Computed values

Q: What does PBEsol+DMFT give for Ni at the Co position (Ni_Co) in tetragonal In5CoHo (P4/mmm, no. 123) (site fraction 1/4)?
A: The long-time d-shell moment in the paramagnet (maximum over sites) is 0.144 μB and the largest equal-time local magnetic moment of any d shell is 1.387 μB.

Q: What does TM give for CeH2P2O6 (P-3m1) (remark: doubtful: it includes the strain energy of another functional's geometry)?
A: The E_f is -2.1 eV atom⁻¹.

Task: estimate the EAM (force field) result for monoclinic Ag2W5 (C2/m, no. 12).
Answer: min. optical phonon freq. at Γ (imag. as negative) 60.57 cm^-1

Task: estimate the HSE06+D3(BJ) result for a neutral H interstitial (H_i) in orthorhombic MoTiW2S8 (Pmm2, no. 25) (24 atoms/cell).
Answer: density of states within about 0.4 eV of the Fermi energy 0.115 states/eV per atom

Task: estimate the HSE12 result for orthorhombic SnRh3 (Fmmm, no. 69).
Answer: Debye temperature from elastic constants 360.1 K

Q: What does EAM (force field) give for tetragonal Cu8Fe (I4/mmm, no. 139) (remark: not the ground state)?
A: The volume is 12 Å³ per atom.

Task: estimate the HSEsol+SOC result for monoclinic PtY2Si (P21/m, no. 11).
Answer: calculated bandgap energy 0.0 eV

Task: estimate the DFT-r2SCAN result for tetragonal CdSiAs2 (P-4m2, no. 115).
Answer: lattice parameter a 3.955 Å and lattice parameter c 6.145 Å

Q: What does HSE06+D3(BJ) give for a 2D form of rhombohedral NpO2F2 (R-3m, no. 166) (3 ML)?
A: The conduction band minimum below the vacuum level is 6.1 eV.

Q: What does r²SCAN+D3(BJ) give for a (001)-oriented surface of tetragonal CsO4Br (I41/amd, no. 141) (18.5 Å thick layer)?
A: The conduction band minimum below the vacuum level is 3.4 eV.

Task: estimate the vdW-DF2 result for a (001)-oriented surface of tetragonal Pd8Ir (I4/mmm, no. 139) (7.7 Å thick layer).
Answer: density of states within about 0.2 eV of the Fermi energy 1.997 states/eV per atom

Task: estimate the DFT (LDA) result for Sb at the Ge position (Sb_Ge) in monoclinic GeSi7 (C2/m, no. 12) (site fraction 1/6) (remark: doubtful: it includes the strain energy of another functional's geometry).
Answer: substitution energy 1.0 eV

Q: What does HSE03 give for the (11-20) surface of TiTaNb2C3 (R3m) (7.8 Å film) (remark: doubtful: it includes the strain energy of another functional's geometry)?
A: The specific surface energy is 3.5 J/m².

Task: estimate the DFT-PBEsol result for a (110) film of MgScAu2 (about 9 Å thick, with Ag for the outermost Au).
Answer: density of states within about 0.2 eV of the Fermi energy 0.630 states/eV per atom

Task: estimate the DFT-HSE06 result for a (100)-oriented surface of tetragonal GaAu2La2 (P4/mbm, no. 127) (15.7 Å thick layer) (remark: doubtful: it includes the strain energy of another functional's geometry).
Answer: specific surface energy 1.0 J/m²

Task: estimate the MACE-MPA-0 (machine-learned potential) result for tetragonal Pt4PdFe4 (I4/mmm, no. 139).
Answer: Debye temperature from elastic constants 329.1 K